{"compound": "Hf2 Sn1 (0 0 1)", "space_group": "I4/mmm", "system": "19.2 Å slab", "method": "mBEEF", "surface energy [J/m²]": 2.67}
{"compound": "Ge3 Si1 Sn2", "space_group": "I-4m2", "method": "PBEsol", "remark": "without LO-TO splitting", "highest zone-center phonon frequency [cm⁻¹]": 355}
{"compound": "Nb3Te", "space_group": "Pm-3n", "method": "HSE06", "density of states within about 0.4 eV of the Fermi level [states/eV per atom]": 0.411}
{"compound": "CdIn2O4", "space_group": "I41/amd", "system": "Co substituting for Cd, 1 in 4", "method": "HSE06", "substitution energy [eV]": -0.48}
{"compound": "ordered In0.875Ga0.125As", "space_group": "P2", "system": "substitutional Sn impurity at the As site (Sn_As) (site 4 of 4), on 1 of 16 sublattice sites", "method": "HSE06", "remark": "doubtful", "substitution energy [eV]": 1.84}
{"compound": "Cu2 I4 Zn1", "space_group": "P-42m", "system": "substitutional Cd impurity at the Zn site (Cd_Zn), on 1 of 4 sublattice sites", "method": "HSE06", "lattice constant a [Å]": 6.155, "lattice constant c [Å]": 6.039, "mean distance from the doped site to its 4 nearest neighbours [Å]": 2.812, "change in volume per atom [%]": 1.600}
{"compound": "B1 Ni2 Sc1", "space_group": "P3212", "system": "substitutional Fe impurity at the Ni site (Fe_Ni), on 1 of 18 sublattice sites", "method": "PBEsol", "calculated gap between filled and empty levels [eV]": 0.000}
{"compound": "In5Ga3Se5S3", "space_group": "P3m1", "system": "neutral Ga vacancy (site 1 of 3), 48-atom cell, from the pure elements", "method": "r2SCAN+D3(BJ)", "formation energy [eV]": 2.54}
{"compound": "Br6 K2 S1", "space_group": "Fm-3m", "method": "PBEsol", "Poisson's ratio (Hill average)": 0.292, "longitudinal speed of sound in a polycrystal [km/s]": 2.662, "transverse speed of sound in a polycrystal [km/s]": 1.443, "elastic Debye temperature [K]": 155.5}
{"compound": "Cd1 Ge1 K2 Se4", "space_group": "I-42m", "method": "MACE-MPA-0 (machine-learned potential)", "lowest optical phonon at the zone centre (negative if imaginary) [cm⁻¹]": 38.78}
{"compound": "Ag8Al3", "space_group": "C2/m", "system": "neutral Ag vacancy (site 2 of 4), 33-atom cell", "method": "r2SCAN", "mean outward shift of the defect site's first shell of neighbours [Å]": -0.050, "largest shift of a host atom [Å]": 0.210}
{"compound": "BaTiF6", "space_group": "R-3m", "system": "(11-20) surface, 11.1 Å film", "method": "HSE06", "electron affinity [eV]": 3.99}
{"compound": "Cd1 Mg1 O8 Zn6", "space_group": "Pm", "system": "substitutional S impurity at the O site (S_O) (site 5 of 8), on 1 of 16 sublattice sites", "method": "r2SCAN", "calculated widest gap near the Fermi level [eV]": 1.164, "calculated gap between filled and empty levels [eV]": 1.164}
{"compound": "Al12 Nb1 Ta1 Ti2", "space_group": "P4/mmm", "method": "BEEF-vdW", "remark": "doubtful: it includes the strain energy of another functional's geometry", "formation energy [eV per atom]": -0.40}
{"compound": "Ruddlesden-Popper K3Zn2F7", "system": "substitutional Sr impurity at the K site (Sr_K) (12-fold site), on 1 of 6 sublattice sites", "method": "HSE06", "remark": "doubtful: it includes the strain energy of another functional's geometry", "substitution energy [eV]": 0.33}
{"compound": "rubidium pentafluoroantimonate (0 0 1)", "space_group": "Cmcm", "system": "6.8 Å slab", "method": "PBEsol", "ionization potential [eV]": 5.50}
{"compound": "CoF2", "space_group": "Pa-3", "system": "neutral F vacancy, 24-atom cell, F-rich", "method": "r2SCAN", "remark": "not the ground state; doubtful: the run may have ended in a false, metastable or unconverged electronic or spin state", "formation energy [eV]": 2.64}
{"compound": "Cs4 O4 Rh1", "space_group": "C2/m", "system": "substitutional N impurity at the O site (N_O), on 1 of 16 sublattice sites", "method": "LDA", "net spin moment of the cell [μB]": 9, "largest spin moment on one atom [μB]": 1.493}
{"compound": "Pb5 Se7 Sn2", "space_group": "Immm", "system": "neutral Sn antisite on the Se site (Sn_Se) (site 4 of 4), 28-site supercell", "method": "r2SCAN+rVV10", "remark": "doubtful: the moment doesn't fit the electron count, so bands are partly filled on this k-mesh", "net spin moment of the cell [μB]": 0.802, "largest spin moment on one atom [μB]": 0.187}
{"compound": "Si6 Sn1", "space_group": "C2/m", "system": "neutral Sn antisite on the Si site (Sn_Si) (site 5 of 6), supercell size: 42 atoms, chemical potential limit: Sn-rich", "method": "MACE-MPA-0 (machine-learned potential)", "formation energy [eV]": 0.39}
{"compound": "B2 BeTi", "system": "neutral Ti antisite on the Be site (Ti_Be), 64-site supercell", "method": "HSE06", "remark": "doubtful", "net spin moment of the cell [μB]": 2}
{"compound": "Ag1 Ga5 Mg4 (1 0 1)", "space_group": "P4/mmm", "system": "8.9 Å slab", "method": "PET-OMat-S (machine-learned potential)", "surface energy [J/m²]": 0.64}
{"compound": "B2 Cd1", "space_group": "P6/mmm", "method": "LAK", "density of states within about 0.4 eV of the Fermi level [states/eV per atom]": 0.217}
{"compound": "ScTi2N2", "space_group": "Immm", "method": "MS1", "density of states within about 0.2 eV of the Fermi level [states/eV per atom]": 0.492}
{"compound": "Ca2 Ga7 Ge1", "space_group": "P-4m2", "system": "neutral missing Ga atom (v_Ga) (site 2 of 5), supercell size: 30 atoms, reference: pure elements", "method": "PBEsol", "remark": "doubtful", "formation energy [eV]": 0.51}
{"compound": "Sc3Zn4Si2", "space_group": "P-62m", "system": "(10-10) surface, 22.2 Å film", "method": "r2SCAN+D3(BJ)-ATM", "work function [eV]": 3.38}
{"compound": "Al5 As3 N1 Sb1", "space_group": "Cm", "method": "PBEsol", "volume [Å³ per atom]": 20.7}
{"compound": "I1 La1 Na2 O6", "space_group": "R-3", "method": "PBEsol", "lattice constant a [Å]": 5.822, "lattice constant c [Å]": 14.14}
{"compound": "Ag1 Au1 Pd1 Sc1", "space_group": "I-4m2", "system": "neutral Au antisite on the Sc site (Au_Sc), supercell size: 32 atoms, reference: pure elements", "method": "PBEsol", "formation energy [eV]": 2.14}
{"compound": "Au2 Sn1 (1 0 1)", "space_group": "I4/mmm", "system": "6.8 Å slab", "method": "LDA", "density of states within about 0.2 eV of the Fermi level [states/eV per atom]": 0.362}
{"compound": "Ag1 Ca1 Pd1 Zn1 (11-20)", "space_group": "R3m", "system": "8.8 Å slab", "method": "SCAN+rVV10", "density of states within about 0.2 eV of the Fermi level [states/eV per atom]": 0.410}
{"compound": "Ag1 In5", "system": "(110)-cut slab, thickness ~9 Å, Cd replacing the outermost In atoms", "method": "v2-sregTM", "remark": "doubtful", "density of states within about 0.2 eV of the Fermi level [states/eV per atom]": 0.405}